We ran PBEsol+D3 on CSe2 (P42/mnm) (+2.25% shear strain between [110] and [001]) (remark: doubtful) and found that its hole effective mass (harmonic mean over directions) is 0.956 m0.